At the PET-OMat-S (machine-learned potential) level, Sn2Ag3Co3 in No. 25 (+2% (100) biaxial strain) shows an elastic strain energy of 3.032 meV atom⁻¹ and a mean biaxial stress (tension positive) of 1.391 GPa.

According to DFT (r2SCAN), ordered PtGe0.5Si0.5 in No. 51 (+2% (001) biaxial strain) (remark: doubtful) has an elastic strain energy of 10.10 meV atom⁻¹.

According to MACE-MPA-0+D3(BJ) (machine-learned potential), Bi2MnSe2Te2 in No. 160 (+2% (0001) biaxial strain) has an elastic strain energy of 4.668 meV atom⁻¹ and a mean biaxial stress (tension positive) of 1.320 GPa.

At the optB88-vdW level, ordered LaCl1.5I1.5 in No. 38 (+0.75% [100] uniaxial strain) shows an elastic strain energy of 0.238 meV atom⁻¹ and an applied uniaxial stress (σ > 0 for tension) of 0.312 GPa.